Crystal & System & Theory & Result \\
\hline
clean GaAs(110) & reaction Zn (adatom) + Ga (top layer) → Zn (top layer) + Ga (adatom) (incorporation of an adatom), 1.35 nm² cell & r²SCAN+rVV10 & Bader charge of the Zn atom (as an adatom) 0.25 e; Bader charge of the Zn atom (in the top layer) 0.56 e \\
ZnF2(110) & top Zn atom (originally bonded to 5 F) carrying 1 CH3CN, 1.65 nm² cell & r²SCAN+rVV10 & Bader charge of the Zn atom 1.52 e; total Bader charge of the ligands 0.10 e; outward displacement of the Zn atom 0.17 Å; length of the Zn atom's shortest bond to the surface 2.04 Å; number of the Zn atom's remaining bonds to the surface 5 \\
paratellurite (TeO2) & zinc interstitial defect & r2SCAN & Bader charge of the Zn atom (defect charge -2) 1.16 e \\